Simulation summary

ordered Hg$_{0.25}$Zn$_{0.75}$S (R3m) | PET-OMat-S (machine-learned potential) | E$_{form}$ -0.6 eV/atom
Cu1 Ge2 Mn1 Sr1 (I$\bar{4}$m2) | LDA | near-Fermi-level density of states (DOS, window half-width ≈ 0.2 eV) 0.593 states/eV per atom | spin polarisation of the electronic states near the Fermi level -3.71 % | arithmetic mean of the Voigt and Reuss shear moduli 49.52 GPa | E$_{Hill}$ 123.9 GPa | second-order elastic constant C$_{11}$ 155.9 GPa | second-order elastic constant C$_{12}$ 30.59 GPa